DFT results

formula; space group; case; method; result
tetragonal Pt2CuAl; P4/mmm; Sn substitutional on Al (SnAl), substitution level 1/8; vdW-DF2; average DOS within approximately ±0.4 eV of the Fermi level 0.219 states/eV per atom
monoclinic LiCO2; P21/c; neutral O vacancy defect (VO) (site 2 of 2), periodic cell with 32 atoms; MS-B86bl; "theoretical largest gap near EF 2.750 eV; theoretical gap between the highest occupied and lowest unoccupied levels 1.828 eV"